Simulation summary

| Crystal | System | Functional | Remark | Quadrupole coupling C_Q of ¹⁷O [MHz] | Field-gradient asymmetry η |
|---|---|---|---|---|---|
| InGaZnO4 in a low-density amorphous state at 4.75 g/cm³ | O atom (bonded to 1 Ga and 3 Zn; 3.24 Å from the defect) at interstitial H (charge -1; as a hydroxyl; nearest metals Ga at 2.4 Å, Ga at 2.5 Å, Zn at 2.5 Å, Zn at 3.2 Å and In at 3.4 Å) | r²SCAN | such values missed their lab check; a learned potential made the glass; metals trap two of the electrons, and in HSE06 such forms are almost never as stable as charge +1; includes a lasting rearrangement of the glass | -1.99 | 0.36 |